[LDA] Ca3HfZr2Sb6 (space group Cm) (remark: doubtful: it includes the strain energy of another functional's geometry): mixing energy relative to CaZrSb2 and CaHfSb2 in the R3m structure = 0.031 meV atom⁻¹